Simulation summary

C7H4N2O2Se [P21]; r²SCAN+rVV10; shortest C–H bond length: 1.08 Å; shortest C–N bond length: 1.16 Å; shortest O–N bond length: 1.22 Å; distance between nearest carbon atoms: 1.38 Å; shortest C–Se bond length: 1.86 Å
Ti4Ta2Ge3C3 [C2/c]; r²SCAN; shortest Ti–C bond length: 2.13 Å; shortest Ta–C bond length: 2.14 Å; shortest Ti–Ge bond length: 2.71 Å
Mo3Hf3AsP2 [P-62m]; r²SCAN; shortest Mo–As bond length: 2.50 Å; shortest Mo–P bond length: 2.61 Å; shortest Hf–P bond length: 2.73 Å
IrCo7 [Fm-3m]; r²SCAN; distance between nearest cobalt atoms: 2.53 Å; shortest Co–Ir bond length: 2.53 Å
Zn2LaCa2 [P4/mbm]; r²SCAN; distance between nearest zinc atoms: 2.45 Å; shortest La–Zn bond length: 3.06 Å; shortest Ca–Zn bond length: 3.33 Å
Cs2PaBr5F [I4mm]; r²SCAN+rVV10; shortest Pa–F bond length: 2.08 Å; shortest Pa–Br bond length: 2.79 Å; shortest Cs–Br bond length: 3.83 Å
Co2Zr2Sc [P4/mbm]; r²SCAN; shortest Zr–Co bond length: 2.71 Å; shortest Sc–Co bond length: 2.88 Å
K3Y3NpS8 [R-3m]; r²SCAN+rVV10; shortest Np–S bond length: 2.71 Å; shortest Y–S bond length: 2.75 Å; shortest K–S bond length: 3.18 Å
SrC2 (strontium dicarbide) [Immm]; r²SCAN; distance between nearest carbon atoms: 1.25 Å; shortest Sr–C bond length: 2.79 Å
Mg2Rh5B4 [Fmmm]; r²SCAN; shortest Rh–B bond length: 2.07 Å; shortest Mg–B bond length: 2.95 Å
CrHgPoO6 [C2/c]; r²SCAN; shortest Cr–O bond length: 1.65 Å; shortest Hg–O bond length: 1.99 Å; shortest Po–O bond length: 2.08 Å
CdBiO2I [P21/m]; r²SCAN+rVV10; shortest Bi–O bond length: 2.14 Å; shortest Cd–O bond length: 2.27 Å; shortest Cd–I bond length: 2.87 Å
MgSc2F8 [C2/m]; r²SCAN; shortest Mg–F bond length: 1.90 Å; shortest Sc–F bond length: 1.95 Å
ScMn2O6 [P-31m]; r²SCAN+U; shortest Mn–O bond length: 1.88 Å; shortest Sc–O bond length: 2.12 Å
CuCoZr [Cmcm]; r²SCAN; shortest Co–Cu bond length: 2.48 Å; distance between nearest copper atoms: 2.48 Å; shortest Zr–Co bond length: 2.64 Å
AlCuSrBa [R3m]; r²SCAN+rVV10; shortest Cu–Al bond length: 2.55 Å; shortest Sr–Cu bond length: 3.30 Å; shortest Ba–Al bond length: 3.44 Å
ScZr2ZnO [P4/mmm]; r²SCAN; shortest Sc–O bond length: 2.14 Å; shortest Zr–O bond length: 2.22 Å; shortest Zr–Zn bond length: 3.08 Å
SrBeF4 (strontium fluoroberyllate) [P21/c]; r²SCAN; shortest Be–F bond length: 1.53 Å; shortest Sr–F bond length: 2.45 Å
Fe2Ca2CP2 [C2/m]; r²SCAN; shortest Fe–C bond length: 1.78 Å; shortest Fe–P bond length: 2.24 Å; shortest Ca–C bond length: 2.60 Å
Nb2Fe2BiSb [Pm]; r²SCAN; shortest Nb–Fe bond length: 2.50 Å; shortest Fe–Sb bond length: 2.55 Å; shortest Fe–Bi bond length: 2.59 Å
Cd2RbCl5 [Cmcm]; r²SCAN+rVV10; shortest Cd–Cl bond length: 2.56 Å; shortest Rb–Cl bond length: 3.25 Å
Sc8CTe3S3 [R-3m]; r²SCAN; shortest Sc–C bond length: 2.29 Å; shortest Sc–S bond length: 2.53 Å; shortest Sc–Te bond length: 2.93 Å
Ca4SbAs2 [I-42d]; r²SCAN+rVV10; shortest Ca–As bond length: 2.95 Å; shortest Ca–Sb bond length: 3.10 Å
InCeCl4 [C2/c]; r²SCAN+U; shortest Ce–Cl bond length: 2.73 Å; shortest In–Cl bond length: 2.92 Å
BiInMg14 [P-6m2]; r²SCAN; distance between nearest magnesium atoms: 3.14 Å; shortest Mg–In bond length: 3.17 Å; shortest Mg–Bi bond length: 3.19 Å
Ca5GeBr12 [C2/m]; r²SCAN+rVV10; shortest Ge–Br bond length: 2.83 Å; shortest Ca–Br bond length: 2.88 Å
D019 WCo3 [P63/mmc]; r²SCAN; distance between nearest cobalt atoms: 2.48 Å; shortest W–Co bond length: 2.54 Å
SrSbBr [P21/m]; r²SCAN+rVV10; distance between nearest antimony atoms: 2.93 Å; shortest Sr–Br bond length: 3.22 Å
Au5Mg4Sb [P4/mmm]; r²SCAN; shortest Mg–Au bond length: 2.79 Å; shortest Au–Sb bond length: 3.13 Å
ZnPd4MgSc2 [R-3m]; r²SCAN; shortest Sc–Pd bond length: 2.71 Å; shortest Pd–Zn bond length: 2.74 Å; shortest Mg–Pd bond length: 2.77 Å
CuNi3Y2P4 [P-4m2]; r²SCAN; shortest Ni–P bond length: 2.25 Å; shortest Cu–P bond length: 2.35 Å; shortest Y–P bond length: 2.99 Å
GaScO3 [Pnma]; r²SCAN; shortest Ga–O bond length: 1.94 Å; shortest Sc–O bond length: 2.06 Å